First-principles data

Formula, Case, Theory, Remark, "Lowest zone-centre optical mode frequency (44-atom cell, LO–TO splitting neglected) [cm-1]", "Frequency of the highest zone-center optical mode (44 atoms per cell, no LO/TO splitting) [cm-1]"
layered perovskite Sr5Ti4O13 (Ruddlesden-Popper type) with Sn occupying 1 of the Ti sites in every 2 formula units, "zero-stress equilibrium geometry, P1 symmetry", GGA-PBEsol, not checked against measurements, 25, 809